First-principles data

ordered Sn<sub>0.375</sub>Ge<sub>0.625</sub>S<sub>0.375</sub>Se<sub>0.625</sub> (Pm)
functional: LDA
effective mass of electrons: 0.32 mₑ

Sc2AlB5N8 (Cm)
functional: PBEsol
effective mass of electrons: 0.90 mₑ

YLuTaNbO<sub>8</sub> (P2)
functional: PBE
effective mass of electrons: 3.61 mₑ

alpha-ZrNBr, 2D form, 3 monolayers
functional: PBE+D3(BJ)
effective mass of electrons: 0.32 mₑ

PbSiN<sub>2</sub> (P3m1)
functional: PBE+D3
remark: doubtful
effective mass of electrons: 0.58 mₑ

AgBiMo<sub>2</sub>O<sub>8</sub> (I-4)
functional: PBEsol
effective mass of electrons: 1.58 mₑ

In<sub>2</sub>SiGeO<sub>7</sub> (Cm)
functional: PBE
effective mass of electrons: 0.28 mₑ

ordered W<sub>0.75</sub>Mo<sub>0.25</sub>S<sub>1.25</sub>Te<sub>0.5</sub>Se<sub>0.25</sub> (Pm)
functional: GLLB-SC
remark: doubtful
effective mass of electrons: 0.98 mₑ